Calculated properties

| Formula | Symmetry | System | Theory | Remark | Expansion normal to the fault plane [angstrom] |
|---|---|---|---|---|---|
| indium monoarsenide (InAs) | F-43m, No. 216 | intrinsic stacking fault (ISF) on (111), p-type, carrier concentration 2×10²⁰ cm⁻³ | r²SCAN | - | 0.031 |
| Ru | P63/mmc | extrinsic stacking fault on (0001) | r²SCAN | rough | 0.12 |